| crystal | case | method | remark | IR band intensity per simulation cell (electric field along the surface normal) [km/mol] |
|---|---|---|---|---|
| clean Ru(0001) surface | band of the Hf-Cl stretch of Cl bonded to Hf and Ru (2 modes per cell) at the reacting site after the step HfCl4 → HfCl3* + Cl*, in-plane cell area of 1.0 nm² | r2SCAN+rVV10 | not checked against measurements; the product may have lower forms | 1.8 |
| a-SiO₂ surface at a coverage of 4.1 OH/nm² | band of the antisymmetric N-C stretch of CH3 bonded to N (mixed with the rock of CH3 bonded to N; one mode per cell) at the reacting site before the step O-H* + (O)2Hf(C5H5)(NMe2)* → (O)3Hf(C5H5)* + HNMe2 (earlier: HfCp(NMe2)3 binds at O-H and loses NMe2 as HNMe2, then the grafted group loses NMe2 as HNMe2 to another O-H), in-plane cell area of 1.5 nm² | r2SCAN+rVV10 | not checked against measurements; one small patch, and a learned potential made the glass | 1.3 |
| β-phase Si₃N₄ (0001) surface with areal densities of 6.0 NH₂/nm² and 6.0 NH/nm² | band of the skeletal bend at CH bonded to two C and Ru (mixed with the skeletal bend at Ru bonded to six C and N; skeletal bend at C bonded to O and Ru; the lower in wavenumber of 2 such; 2 modes per cell) at the reacting site after the step Ru(chd)(CO)3 → Ru(chd)(CO)2* + CO (chd = 1,3-cyclohexadiene), in-plane cell area of 1.5 nm² | r2SCAN+rVV10 | not checked against measurements; the product may have lower forms | 10 |
| a-InGaZnO₄ surface at a coverage of 6.9 OH/nm² | band of the scissor of SiH2 bonded to N and O (one mode per cell) at the reacting site before the step O-H* + O-SiH2(NHtBu)* → (O)2SiH2* + tBuNH2 (earlier: SiH2(NHtBu)2 binds at O-H and loses NHtBu as tBuNH2), in-plane cell area of 1.2 nm² | rev-vdW-DF2 | not checked against measurements; one small patch, and a learned potential made the glass | 0.3 |
| hydroxylated m-HfO₂(1̄11) with 2.3 terminal and 2.3 bridging OH groups per nm² | band of the Si-O stretch of O bonded to three Hf and Si (mixed with the Hf-O stretch of O bonded to Hf and Si; one mode per cell) at the reacting site after the step O-H* + Si(nPr)Cl3 → O-Si(nPr)Cl2* + HCl, in-plane cell area of 1.3 nm² | DFT-PBEsol | not checked against measurements; the product may have lower forms | 72 |
| clean W(110) surface | band of the antisymmetric W-O stretch of O bonded to three W (2 modes per cell) at the reacting site after the step MoO2Cl2 → MoOCl2* + O*, in-plane cell area of 1.1 nm² | r2SCAN+rVV10 | not checked against measurements; the product may have lower forms | 0.4 |
| otherwise H-passivated (110) surface of Si | band of the antisymmetric deformation of GeH3 bonded to Si (mixed with the antisymmetric deformation of GeH3 bonded to Ge; 2 modes per cell) at the reacting site after the step Ge2H6(g) → GeH3* + GeH3* (at two bonded surface atoms (bare Si and bare Ge)), in-plane cell area of 1.3 nm² | rev-vdW-DF2 | not checked against measurements; the product may have lower forms | 2.7 |
| hydroxylated α-Al₂O₃(0001) surface with 15.3 bridging OH groups per nm² | band of the symmetric Al-O stretch of OH bonded to two Al and Ru (mixed with the Al-O stretch of O bonded to two Al and Ru; one mode per cell) at the reacting site after the step O-H* + RuCp2 → O-Ru(C5H5)* + CpH, in-plane cell area of 1.4 nm² | rev-vdW-DF2 | not checked against measurements; the product may have lower forms; less sure, as it couples to atoms that were held | 42 |
| Si₀.₅Ge₀.₅(100) with each dimer bearing OH at its Si end and H at its Ge end, on alternating sides from dimer to dimer along the row | band of the O-H stretch of OH bonded to Si (one mode per cell) at the reacting site after the step O-H* + Hf(NMe2)4 → O-Hf(NMe2)3* + HNMe2, in-plane cell area of 1.2 nm² | DFT-PBEsol | not checked against measurements; one random arrangement of the alloy; the product may have lower forms | 36 |
| hydroxylated h-La₂O₃(0001) slab carrying 10.0 OH groups per nm² | band of the bend of OH bonded to Hf and two La (the 3rd highest in wavenumber of 3 such; one mode per cell) at the reacting site before the step O-H* + O-HfCl3* → (O)2HfCl2* + HCl (earlier: HfCl4 binds at O-H and loses Cl as HCl), in-plane cell area of 1.2 nm² | r2SCAN+rVV10 | not checked against measurements; one of several forms of this termination | 29 |
| Ge(100)-(2×1), with one H on each dimer atom | band of the bend of GeH bonded to three Ge (2 modes per cell) at the reacting site before the step Ge-H* + SiMe3(NMe2) → Ge-SiMe3* + HNMe2, 1.3 nm² cell | r2SCAN+rVV10 | not checked against measurements | 0.3 |
| Ir(111) with a (2×2) O adlayer at quarter-monolayer coverage in fcc hollows | band of the scissor of CH2 bonded to C and Ir (mixed with the antisymmetric deformation of CH3 bonded to Pt; one mode per cell) at the reacting site after the step Pt(MeCp)Me3 → C9H15Pt* + H* (Pt(MeCp)Me3 dissociates at a C-H bond of the ring's methyl), in-plane cell area of 1.0 nm² | r2SCAN+rVV10 | not checked against measurements; the product may have lower forms | 0.9 |
| adsorbate-free AlAs(110) | band of the skeletal bend at C bonded to As and three C (mixed with the rock of CH3 bonded to C; the lower in wavenumber of 2 such; 2 modes per cell) at the reacting site after the step AsH2C(CH3)3(g) → AsHC(CH3)3* + H* (at two bonded surface atoms (bare Al and bare As)), in-plane cell area of 1.4 nm² | r2SCAN+rVV10 | not checked against measurements; the product may have lower forms | 0.1 |